MACE-MPA-0 (machine-learned potential) predicts that tetragonal Al5Ni2RuTi2 in No. 123 has an isotropic shear modulus μ (Hill approximation) of 80.49 GPa, a Young's modulus E in the Hill approximation of 204.0 GPa, an elastic stiffness constant C11 of 238.9 GPa, an elastic stiffness constant C12 of 89.18 GPa, an elastic stiffness constant C13 of 115.0 GPa and an elastic stiffness constant C33 of 200.3 GPa.
HSE12 predicts that cubic Ba2MnO6Po in No. 225 (remark: not the ground state) has a theoretical band-gap energy of 1.33 eV.
HSE gives titanium incorporated on the rhodium sublattice in rhombohedral AcH6Rh in No. 166 (1 of 4 replaced) (remark: doubtful) a theoretical largest energy gap near the Fermi level of 1.780 eV.
HISS predicts that rhombohedral MoSSe3W in No. 160 has a theoretical largest energy gap near the Fermi level of 1.038 eV and a theoretical ε(lowest unoccupied) − ε(highest occupied) of 1.038 eV.